First-principles data

compound & case & functional & remark & result \\
\hline
reaction CHCHCHCHC* + O* → CCHCHCHC* + OH* on the Ir(211) surface & - & rev-vdW-DF2 & not checked against measurements & Δ_rE for separately adsorbed species 0.01 eV \\
direct dissociation of CH* to adsorbed C and adsorbed H over Rh(111) & - & optB88-vdW//rev-vdW-DF2 & not checked against measurements & Δ_rE for separately adsorbed species 0.35 eV \\
fragmentation of Si(CH3)3(OC(CH3)(CHC(CH3)(O))) adsorbed on Mo(110) into the surface species Si(CH3)3 and 2,4-pentanedionate & acac: acetylacetonate & optB88-vdW//rev-vdW-DF2 & not checked against measurements & Δ_rE for separately adsorbed species -0.47 eV \\
decomposition of adsorbed MoI2 to adsorbed MoI and adsorbed I on the silicon-terminated (10-11) face of hexagonal MoSi2 & - & optB88-vdW//rev-vdW-DF2 & this method puts whole depositions too far uphill; the surface itself rearranges & Δ_rE for separately adsorbed species -0.27 eV \\
amorphous HfO2 with 6.7 OH per nm² & reaction O-H* + Hf(NMe2)4 → O-Hf(NMe2)3* + HNMe2 (Hf(NMe2)4 = tetrakis(dimethylamido)hafnium) at a full inhibitor layer of trimethoxy(propyl)silane (bound by Si(nPr)(OMe)3 + H* → SiC5H13O2* + CH4O; 2.5 per nm²), less one molecule per cell,, 1.19 nm² cell & optB88-vdW//r2SCAN+rVV10 & not checked against measurements; one patch of a glass that a learned potential made & final-state energy with products adsorbed, relative to reactants at infinite separation -1.13 eV; overall reaction energy, separated reactants to separated products -0.44 eV \\
bare (100) surface of MgO & etch step HCl(g) → Cl (on 1 Mg) + H (on 1 O) (HCl splitting its H-Cl bond, starting over Mg and O), 1.41 nm² supercell & HSE06-D3(BJ)//r2SCAN+rVV10 & not checked against measurements & product energy relative to the separated reactants -1.46 eV \\
Co (0001), bare & reaction [C5H7O2]* + HfCl4 → Cl* + [C5H7O2]HfCl3* at a full inhibitor layer of acetylacetone (enol) (bound by Hacac → C5H7O2* + ½ H2; 2.7 per nm²), 1.47 nm² surface unit cell & optB88-vdW//r2SCAN+rVV10 & not checked against measurements & final-state energy with products adsorbed, relative to reactants at infinite separation -1.05 eV \\
dimerized Si(100)-(2×1) surface saturated with one H atom per dimer atom & reaction Si-H* + Ru(dmpd)2 → Si-Ru(dmpd)* + Hdmpd (with further changes of bonds; Ru(dmpd)2 = bis(2,4-dimethylpentadienyl)ruthenium), 1.18 nm² surface unit cell & rev-vdW-DF2//r2SCAN+rVV10 & not checked against measurements; other bonds change too & overall reaction energy, separated reactants to separated products -0.10 eV; by-product desorption energy 0.39 eV \\